- GaNaO₂(110) surface (I4̄2d), 5.5 Å thick layer: MS1 E_vac − E_CBM 2.78 eV
- HfIn₂O₅, (001) slab, ~11 Å thick, indexed on the ordered crystal's axes, outermost In replaced by Sc: vdW-DF computed energy gap 3.09 eV
- AsP (P2₁/m): r2SCAN+D4 heat of formation 0.05 eV/atom
- Al₅CoNb (P4/mmm), Ir at the Co position, site fraction 1/4: optB88-vdW (remark: doubtful: it includes the strain energy of another functional's geometry) substitutional energy -0.74 eV
- ZrSc₂YSb₂ (I4mm): r²SCAN density of states within about 0.2 eV of the Fermi energy 0.960 states/eV per atom
- Mg2Zn3Se4Te (R3m), (11-20) surface, 8.2 Å film: HSE06 E_surf 0.31 J/m²
- Sr₂RbCsSb₂ (P4mm): r²SCAN conduction-band effective mass 0.25 m_e
- ScSiSe₃ (R3̄), 2D slab, 1-layer: r²SCAN conduction-band effective mass 0.61 m_e
- AlCo₂Si, (110) slab, ~8 Å thick, indexed on the ordered crystal's axes, outermost Al replaced by Zn: HISS (remark: doubtful) work function Φ 4.83 eV
- IrGeP (Pmn2₁), neutral Ge vacancy, 24-site supercell: HSE06 computed largest spacing between adjacent energy levels near the Fermi level 0.599 eV, computed E_LUMO − E_HOMO 0.599 eV
- H2VSeO5 (P-1), Sb substituting for Se, 1 in 4: DD-PBE0 (remark: doubtful) computed largest spacing between adjacent energy levels near the Fermi level 1.843 eV
- Cu3Au-type Ni₃Mn, Mg at the Mn position, x_Mg = 11.1%: PBEsol density of states within about 0.4 eV of the Fermi energy 1.150 states/eV per atom, spin polarisation near the Fermi level 14.89 %, total spin magnetic moment of the cell 36.65 μB, maximum site-projected spin moment 3.009 μB
- ReWNb₂Se₈ (Pmm2), neutral Re-on-Se antisite (site 4 of 4), 24-site supercell: r2SCAN+rVV10 average nearest-neighbor outward relaxation at the defect site -0.082 Å, largest host-atom relaxation distance 0.119 Å
- MoTa₄C₄(100) surface (I4/m), 6.9 Å thick layer: HSE06 (remark: doubtful: it includes the strain energy of another functional's geometry) E_surf 2.85 J/m²
- Cu3Au-type Ir₃V, Nb at the vanadium position, site fraction 1/8: OFR2 density of states within about 0.4 eV of the Fermi energy 0.598 states/eV per atom
- CuUSb₂ (P4/nmm): LDA density of states within about 0.2 eV of the Fermi energy 2.206 states/eV per atom, spin polarisation near the Fermi level 84.80 %, maximum site-projected spin moment 2.064 μB